According to r2SCAN+rVV10, MgZnSSe [P3m1] has a m_e* of 0.21 m_e.
At the LDA level, ordered SnS1.75Se0.25 [R3m] ((10-10) in-plane biaxial strain of -0.8%) shows a m_e* of 0.36 m_e.
At the r2SCAN level, HfP2S6 [Fdd2] (remark: doubtful) shows a m_e* of 1.84 m_e.
At the PBEsol level, ordered In0.6Al0.4As [Cm] shows a m_e* of 0.03 m_e.
At the RPBE level, Zr3Si5C8 [P3m1] (+1% axial strain in the [0001] direction) shows a m_e* of 0.86 m_e.
According to LAK, AlTiTaO6 [P42nm] has a m_e* of 1.52 m_e.
According to PBE, Fe3AlO6 [R3] (-0.8% axial strain in the [0001] direction) (remark: doubtful) has a m_e* of 4.63 m_e.
At the PBEsol level, Mg2CdZn2O5 [R3m] shows a m_e* of 0.19 m_e.
At the LDA level, cadmium metatantalate [P42/mnm] shows a m_e* of 1.33 m_e.
At the r2SCAN level, Ca2TiPbO6 [P4/mmm] shows a m_e* of 0.24 m_e.
At the PBE+U level, Sr2HfGeO6 [Fm-3m] (remark: doubtful) shows a m_e* of 0.45 m_e.
According to PBE, BaYbPI [R3m] has a m_e* of 0.48 m_e.
At the optB88-vdW level, BST50 [R3m] ((0001) in-plane biaxial strain of -2.4%) shows a m_e* of 0.86 m_e.
At the PBEsol level, ScYAl2O6 [R3] (remark: doubtful) shows a m_e* of 3.02 m_e.
According to PBEsol, Y2GeSiO7 [Cm] (+2% uniaxial strain along [001]) has a m_e* of 0.47 m_e.
According to PBE, HgCd3S3Se [P3m1] has a m_e* of 0.05 m_e.
At the r2SCAN level, ordered Mg0.8Cd0.2S [R3m] (fixed Mg4CdSe5 cell) shows a m_e* of 0.26 m_e.
According to r2SCAN, Ba3Si6N2O12 [P-3] (-1% axial strain in the [1-100] direction) has a m_e* of 0.51 m_e.
According to PBE, ordered Sc0.75In0.25N [C2/m] has a m_e* of 0.41 m_e.
According to LDA, water [P42nm] (+3.6% strain along [001], no Poisson relaxation) has a m_e* of 0.42 m_e.
According to LAK, In5GaAl2N8 [Cm] ((001) in-plane biaxial strain of -3.6%) has a m_e* of 0.17 m_e.
According to r2SCAN, ZnCdSe2 [P3m1] (+2.4% biaxial strain in the (0001) plane) has a m_e* of 0.10 m_e.
According to PBEsol, ilmenite-type zinc metagermanate (at 4.5 GPa) has a m_e* of 0.24 m_e.
At the PBEsol level, CdCu3SnSiO8 [R3m] (remark: doubtful: the gap is so narrow that the bands may be inverted) shows a m_e* of 1.49 m_e.